Q: What does harmonic transition-state theory on optB88-vdW//rev-vdW-DF2 give for the dissociation of adsorbed SiH2Cl2 into adsorbed SiHCl2 and H on the Co-covered, Si-terminated CoSi2(111) surface (5.4 Co nm⁻²) (lateral cell area: 1.12 nm²) (remark: the same calculation in rev-vdW-DF2 missed its lab check on clean surfaces' barriers; an adsorbed state may be short-lived; it may split as it lands)?
A: The log10(kf/s⁻¹) at 200 °C is 12.2, the log10(kf/s⁻¹) at 300 °C is 12.4 and the log10(kf/s⁻¹) at 400 °C is 12.5.